Computed values

Zr4N5 (C2/m, no. 12) by r2SCAN → compression modulus 164 GPa
Y4GaSe3 (Pm-3m, no. 221) by r2SCAN → compression modulus 77 GPa
MgHg8Zn3S12 (Fmm2) by r2SCAN → compression modulus 63 GPa
Na3AuGa4Si8O24 (P2, no. 3) by r2SCAN → compression modulus 133 GPa